Calculated properties

Ba3PbTa2O9 (P-3m1, #164) by r2SCAN meta-GGA -> calculated min. direct gap 2.898 eV
Ga3AlN4 (Pm, #6), Pm site ordering, fraction of unlike pairs = 33% by DFT (PBEsol) -> energy difference ΔE with respect to the Pm arrangement having 38% dissimilar-atom pairs 0.191 meV atom⁻¹
PtRuNi2Si4 (Pm) by DFT (PBE) -> volume per atom 13 A^3/atom
InGaAl2Sb4 (Pmm2, #25) by HSE06@PBE -> calculated min. direct gap 1.243 eV
ScInN2 (R-3m, #166) by DFT (PBE) -> lattice parameter along the a axis 3.283 Å, lattice constant c 15.75 Å, crystallographic density Dx 6.366 g cm⁻³, mean nearest-neighbour distance 2.286 Å, smallest first-neighbour distance of scandium 2.265 Å, d_max from Sc to its first coordination shell 2.265 Å
MnCoNi6 (P4/mmm), -1% uniaxial strain along [110] by DFT (PBEsol) -> DOS within ~0.2 eV of EF 1.175 states/eV per atom, degree of spin polarisation around EF -60.41 %, highest spin moment of any atom 3.206 μ_B, elastic strain energy 1.001 meV atom⁻¹, uniaxial stress (tension positive) -2.998 GPa
Ge3Si3C (Cm, #8), uniaxial ε_[001] = +2%, ε⊥ = 0 by DFT (PBEsol) -> mean nearest-neighbour distance 2.151 Å, smallest first-neighbour distance of silicon 1.926 Å, d_max from Si to its first coordination shell 2.463 Å
SnGeSi3 (R3m, #160) by DFT (PBEsol) -> ΔHf 0.1 eV/atom
WMoO6 (P4mm), +1.5% biaxial strain in the (001) plane by HSE06@PBE -> calculated min. direct gap 1.756 eV
W2Ir3Co3 (Amm2) by PET-OMat-S (machine-learned potential) -> compression modulus 299 GPa
FeBr2, sheet by DFT (PBEsol) -> work function φ 5.1 eV
Zn5S4Te (I-4m2, #119), -1.5% biaxial strain parallel to (001) by SevenNet-l3i5 (machine-learned potential) -> volume per atom 22 A^3/atom
Ge6C5 (C2/m, #12) by DFT (PBEsol) -> ΔHf 1.1 eV/atom
Mn3AgN (P-4m2, #115), +1% biaxial strain parallel to (001) by DFT (PBEsol) -> net spin moment 0.0 μB per atom
Hg4Zn4S5Se3 (Cm, #8), +1% strain applied along the [100] axis by DFT (PBEsol) -> d_max from Hg to its first coordination shell 2.647 Å, strain averaged over the two transverse directions -0.355 %
Hf3ZrS5Se3 (Pm, #6), +4.5% strain applied along the [100] axis by PBE+D3(BJ) -> electron effective mass m* 0.47 m₀